Formula; Case; Functional; Remark; Trap energy above the monoclinic HfO2 valence band, +2/0 transition [eV]
an O vacancy near the interface of monoclinic HfO2(001) on amorphous SiO2; 3.4 Å into the monoclinic HfO2 from interface 1, at a site bonded to 3 Hf; HISS; "one site in one model; the defect moves or rebonds away from this site; the same calculation in HSE06 missed its lab check"; 5.05